First-principles data

compound & space group & case & theory & remark & result \\
\hline
gaseous ReH & - & name: rhenium monohydride & ωB97M-V//ωB97X-D3(BJ) & - & spin multiplicity of the ground state 5 \\
amorphous Si3N4 with 4.3 NH2 and 4.3 NH per nm² & - & reaction [C2F3O2]* + HfCl4 → Cl* + [C2F3O2]HfCl3 at a full inhibitor layer of CF3COOH (bound by CF3COOH + NH2* → C2O2F3* + NH3; 3.4 per nm²), 1.16 nm² cell & r²SCAN+rVV10 & not checked against measurements; its edge-sharing tetrahedra may be unusually reactive; one patch of a glass that a learned potential made; the slab has a lower form & apparent activation energy relative to the separated reactants 0.95 eV; activation energy from the adsorbed state 2.04 eV; ΔE_rxn (separated reactants → adsorbed products) -0.11 eV; overall reaction energy, separated reactants to separated products 0.39 eV \\
gaseous BMe2(OiPr)⁺ & - & doublet, cation of: isopropoxydimethylborane & ωB97X-D3(BJ) & - & zero-point energy 4.742 eV \\
bixbyite indium sesquioxide & - & Va_In center, charge +1, spin 1, on the In site with 6 O at a mean 2.19 Å, about C1 symmetry, nucleus: O with 1 O at 1.31 Å and 1 In at 2.47 Å, 3.66 Å from the atom with the most spin, mean of 2 alike & PBEsol on HSE06 geometries & a lower, rearranged state exists; the state is in doubt; the sign means little, as η is near 1 & CQ(¹⁷O) -13.4 MHz \\
Ag_B defect in a freestanding h-BN monolayer & - & - & rev-vdW-DF2 & - & thermodynamically stable charge state with the Fermi level at mid-gap 0.00 e \\
amorphous SiO2 surface bearing 4.1 OH groups per nm² & - & reaction O-H* + MoO2Cl2 → O-MoO2Cl* + HCl at a full inhibitor layer of dichlorodimethylsilane (bound by SiMe2Cl2 + H* → SiC2H6Cl* + HCl; 2.8 per nm²), less one molecule per cell,, 1.45 nm² surface unit cell, gas-phase pressure of 10 Pa & transition-state theory on optB88-vdW//r²SCAN+rVV10 & not checked against measurements; one patch of a glass that a learned potential made; the slab has a lower form; with estimated vibrations & Arrhenius activation energy referenced to the adsorbed state at 400 °C 0.91 eV; lg(k/s⁻¹) for the reaction starting from the adsorbed state, 400 °C 6.4; log10(k_−1/s⁻¹) for the reverse step at 400 °C 9.3; log10 of the fraction of impinging molecules that react at 400 °C -5.5 \\
amorphous In-Ga-Zn-O (In:Ga:Zn = 5:1:3) & - & In atom (with a share of the trapped electrons; neighbours O at 2.20, 2.21, 2.23 and 2.23 Å; nearest metal In at 2.99 Å; 1.8 Å from the defect) at an O vacancy (charge 0; the missing O was bonded to 4 In; nearest metals In at 1.8 Å, In at 2.2 Å, In at 2.3 Å, In at 2.5 Å and In at 3.7 Å) & DFT-r2SCAN & such values missed their lab check, which had only other elements; a learned potential made the glass & C_Q (e²qQ/h) of ¹¹⁵In -133 MHz; asymmetry ηQ of the quadrupole coupling tensor 0.63 \\
perovskite SrTiO3 with 1 Sr replaced by La and 1 Ti by Al in a supercell of 4 formula units & - & lowest-energy configuration found, (110) film under 0% biaxial strain, space group P1, pseudocubic axes with a ≤ b & r²SCAN+rVV10 & not checked against measurements; for one orientation of the dopants; its symmetry isn't settled; omits the quantum motion that keeps real SrTiO3 non-polar; includes local shifts around the defects & site-averaged Ti polar displacement δa 0.001 angstrom; polar displacement parallel to b averaged over titanium sites 0.006 angstrom; mean polar off-centring of titanium along the c axis 0.006 angstrom \\
surface-bound cyclo-CH2CH2CH2CH2CH2 on Si-terminated, (210)-oriented TiSi (unit cell with b < c < a) & - & - & rev-vdW-DF2 & this method missed its lab check on binding energies & G_ads (harmonic), 10 Pa, 200 °C 0.61 eV; G_ads (harmonic), 10 Pa, 300 °C 0.85 eV; G_ads (harmonic), 10 Pa, 400 °C 1.08 eV \\
tetragonal BaTiO3 & P4mm & Ru on Ba's site & r²SCAN with HSE06 band edges & the perfect host is probably unstable at 0 K; a charge may not be stable; a further charge may be stable; the carriers may be the host's own & highest stable defect charge state 6 e \\
one As atom filling a monovacancy 2.1 Å beneath the Cu(111) surface & - & - & BEEF-vdW on rescaled rev-vdW-DF2 geometries & the same calculation in rev-vdW-DF2 missed its lab check on pure metals & energy change on replacing one copper atom with arsenic drawn from gaseous AsH3 less 3/2 H2, the removed atom going to solid copper -0.42 eV; segregation energy ΔE_seg referenced to a like site 4.1 Å beneath the surface (negative values favour this site) 0.01 eV \\
Mo(110)-(2×1)-O (θ = 1/2, 3-fold hollow sites) & - & O atom (bonded to C, and to 2 Mo of the surface) of intact adsorbed butanal, adsorbed at a surface density of 0.89 × 10¹⁴ per cm² & r²SCAN on r²SCAN+rVV10 geometries & - & initial-state Bader charge of O (no core hole) -1.09 e; Q_Bader of O (final state, incl. core-hole charge) -0.72 e; adsorbate's uptake of Bader electrons in response to core ionisation (overstates the charge transfer) 0.68 \\